hybrid DFT (HSE06) gives Al2SiTe in I-42d a theoretical least direct gap of 1.59 eV.
B3LYP gives PdZn24Ca7O32 in P1 a volume of 13.4 Å³ per atom.
r2SCAN+rVV10 gives WSrN3 in P1 a bulk modulus of 116 GPa.
DFT (r2SCAN) gives the β-K2SO4-type Ba2SiO4(0 1 0) surface a semilocal ionisation energy of 5.48 eV and a semilocal electron affinity of 0.08 eV.
r2SCANh predicts that V8RhY7O32 in I-4 has a theoretical band gap of 1.91 eV.
r2SCAN+rVV10 predicts that the ordered Mg0.5Cd0.5Te0.5S0.5(11-20) surface in P3m1 has an ionization energy of 5.52 eV.
DFT (r2SCAN) predicts that the GaPdNi3La(1 0 -1) surface in P2/m (non-spin-polarized) has a surface energy of 1.67 J/m².
r2SCAN+rVV10 gives the Zn3Cs2S4(0 0 1) surface in Ibam a surface energy of 0.41 J/m².
r2SCAN+rVV10 gives the Al8In3CuSb12(1 -3 2) surface in P1 a surface energy of 0.70 J/m².
DFT (r2SCAN) predicts that the Va_O^× defect in double perovskite WCdSr2O6 in P21/c (under oxygen-rich conditions) has a formation energy of 5.00 eV.
DFT (r2SCAN) gives LiSbTeO6 in P-31c a bulk modulus of 73 GPa.
r2SCANh gives MnMg16Sr7P16 in Cm a density of 2.83 g/cm³ and an energy above competing phases of 22 meV/atom.